DFT results

Compound; System; Method; Remark; Result
α-cristobalite SiO2(101) slab with single (Q3) silanols at a coverage of 4.9 nm⁻²; "C atom (in C4H11HfO3; bonded to 2 H, O and C; one of 2 alike) of the adsorbed product of the step O-Hf(OEt)3* + H2O → O-Hf(OH)(OEt)2* + EtOH (earlier: Hf(OEt)4 monomer binds at O-H and loses OEt as EtOH), adsorbed at a surface density of 0.61 × 10¹⁴ per cm²"; r2SCAN ΔSCF on r2SCAN+rVV10 geometries; "its lab check passed, but had no case like this; the product may have lower forms"; core-level C 1s binding energy (from the vacuum level of the adsorbate-free surface, calibrated to one measured line) 291.77 eV
clean Si(100)-p(2×2) with buckled dimers; "C atom (bonded to 3 H and B; one of 3 alike) of intact adsorbed BMe3, adsorbed at a surface density of 0.85 × 10¹⁴ per cm²"; HSE06 ΔSCF on r2SCAN+rVV10 geometries; "its lab check passed, but had no case like this; at best metastable, as a reacted form is lower"; core-level C 1s binding energy (from the vacuum level of the adsorbate-free surface, calibrated to one measured line) 287.59 eV
amorphous Al2O3 with 7.2 F per nm²; "C atom (bonded to 3 H and C; C-C 1.53 Å) of intact adsorbed AlEt3, coverage 0.90 per nm²"; r2SCAN ΔSCF on r2SCAN+rVV10 geometries; "its lab check passed, but had no case like this; one small patch, and a learned potential made the glass; the surface is metastable, as it has a lower form; partly dissociated, with a bond stretched by over 18%; a bond of the surface opens"; core-level C 1s binding energy (from the vacuum level of the adsorbate-free surface, calibrated to one measured line) 290.96 eV
fluorinated monoclinic HfO2(-111) surface (18.3 F/nm²); "C atom (bonded to 3 H and Si; one of 2 alike) of intact adsorbed SiMe2(NMe2)2, adsorbed at a surface density of 0.76 × 10¹⁴ per cm²"; PBEsol ΔSCF on r2SCAN+rVV10 geometries; "its lab check passed, but had no case like this; the surface is metastable, as it has a lower form; a bond of the surface opens"; core-level C 1s binding energy (from the vacuum level of the adsorbate-free surface, calibrated to one measured line) 292.06 eV
adsorbate-free W(110); "C atom (bonded to H, N and C, and to W of the surface; one of 2 alike) of intact adsorbed 1,3-dimethylimidazol-2-ylidene, adsorbed at a surface density of 0.88 × 10¹⁴ per cm²"; RPBE ΔSCF on r2SCAN+rVV10 geometries; its lab check passed, but had no case like this; core-level C 1s binding energy (from the Fermi level, calibrated to one measured line) 285.24 eV
adsorbate-free Mo(110); C atom (bonded to H, O and 2 C) of intact adsorbed iPrOH, adsorbed at a surface density of 0.89 × 10¹⁴ per cm²; r2SCAN ΔSCF on r2SCAN+rVV10 geometries; -; core-level C 1s binding energy (from the Fermi level, calibrated to one measured line) 286.83 eV
bare, unpassivated (001) surface of the C54 polymorph of TiSi2; "C atom (in C4F3; bonded to 2 C, and to Si and Ti of the surface) of reacted hexafluorobutadiene (split into C4F3 (on Si and Ti) and 3 × F (on Ti)), adsorbed at a surface density of 0.64 × 10¹⁴ per cm²"; RPBE ΔSCF on r2SCAN+rVV10 geometries; "its lab check passed, but had no case like this; the thin slab distorts; the surface is metastable, as it has a lower form; other products may be lower"; core-level C 1s binding energy (from the Fermi level, calibrated to one measured line) 283.60 eV
RuAl(110) (clean surface); "C atom (bonded to 2 H, O and C; one of 4 alike) of intact adsorbed Si(OEt)4, adsorbed at a surface density of 1.00 × 10¹⁴ per cm²"; r2SCAN ΔSCF on r2SCAN+rVV10 geometries; "its lab check passed, but had no case like this; at best metastable, as a reacted form is lower"; core-level C 1s binding energy (from the Fermi level, calibrated to one measured line) 286.16 eV
adsorbate-free Rh(111); "C atom (in C2H5Ga; bonded to 3 H and C) of reacted GaEt3 (split into C2H5Ga (on Rh) and 2 × C2H5 (on Rh)), adsorbed at a surface density of 1.01 × 10¹⁴ per cm²"; r2SCAN ΔSCF on r2SCAN+rVV10 geometries; "its lab check passed, but had no case like this; other products may be lower; the hole is probably overscreened in this small cell; a charge-transfer final state, so the main line may lie higher"; core-level C 1s binding energy (from the Fermi level, calibrated to one measured line) 284.83 eV
adsorbate-free Co(0001); C atom (bonded to 3 H and S) of intact adsorbed MeSH, adsorbed at a surface density of 1.19 × 10¹⁴ per cm²; PBEsol ΔSCF on r2SCAN+rVV10 geometries; "its lab check passed, but had no case like this; at best metastable, as a reacted form is lower"; core-level C 1s binding energy (from the Fermi level, calibrated to one measured line) 284.97 eV
adsorbate-free Ru(0001); "C atom (bonded to 3 H and N; one of 6 alike) of intact adsorbed Al(NMe2)3, adsorbed at a surface density of 0.99 × 10¹⁴ per cm²"; PBEsol ΔSCF on r2SCAN+rVV10 geometries; its lab check passed, but had no case like this; core-level C 1s binding energy (from the Fermi level, calibrated to one measured line) 285.32 eV
AlN(0001) with 0.75 ML NH2 and 0.25 ML NH3 together capping every top Al atom; "C atom (in C4HF5; bonded to F and 2 C, and to N of the surface) of reacted hexafluorobutadiene (split into C4HF5 (with H from the slab, on N) and F (with no bond to the surface)), adsorbed at a surface density of 1.00 × 10¹⁴ per cm²"; PBEsol ΔSCF on r2SCAN+rVV10 geometries; "its lab check passed, but had no case like this; the slab has an unscreened polarization field; the slab's own field lowers the top's lines by roughly 0.55 eV against the substrate's; other products may be lower"; core-level C 1s binding energy (from the vacuum level of the adsorbate-free surface, calibrated to one measured line) 292.19 eV
bare NiSi(010), in the setting Pnma, whose b is the shortest axis; C atom (bonded to 3 H and Zn, and to Ni of the surface) of intact adsorbed ZnMe2, coverage 0.89 per nm²; r2SCAN ΔSCF on r2SCAN+rVV10 geometries; "its lab check passed, but had no case like this; the thin slab distorts; the surface is metastable, as it has a lower form; at best metastable, as a reacted form is lower"; core-level C 1s binding energy (from the Fermi level, calibrated to one measured line) 283.15 eV
clean Si-Co-Si trilayer-terminated CoSi2(111); "C atom (in C4H10Ga; bonded to 2 H, C and Ga; one of 2 alike) of reacted GaEt3 (split into C4H10Ga (on Co and Si) and C2H5 (on Si)), adsorbed at a surface density of 0.91 × 10¹⁴ per cm²"; RPBE ΔSCF on r2SCAN+rVV10 geometries; "its lab check passed, but had no case like this; other products may be lower"; core-level C 1s binding energy (from the Fermi level, calibrated to one measured line) 283.00 eV
adsorbate-free Cu(111); C atom (bonded to 3 H and C) of intact adsorbed acetic acid, adsorbed at a surface density of 1.14 × 10¹⁴ per cm²; r2SCAN ΔSCF on r2SCAN+rVV10 geometries; "the hole is probably overscreened in this small cell; a charge-transfer final state, so the main line may lie higher"; core-level C 1s binding energy (from the Fermi level, calibrated to one measured line) 286.27 eV
TiN(100) (clean surface); "C atom (bonded to H and 2 C; one of 3 alike) of intact adsorbed (benzene)(1,3-cyclohexadiene)ruthenium, adsorbed at a surface density of 0.86 × 10¹⁴ per cm²"; PBEsol ΔSCF on r2SCAN+rVV10 geometries; "its lab check passed, but had no case like this; partly dissociated, with a bond stretched by over 18%"; core-level C 1s binding energy (from the Fermi level, calibrated to one measured line) 284.33 eV